First-principles data

Formula  Space group  Method  Volume [Å³/atom]
OsSbSe  #14  PET-OMat-S (machine-learned potential)  20.6
ordered Ta₀.₅Nb₀.₅C  #123  DFT (PBEsol)  11.0